Simulation summary

1. Nb2WMoSe8 (Pmm2): GFN1-xTB (tight binding) density of states within about 0.4 eV of the Fermi level 0.551 states/eV per atom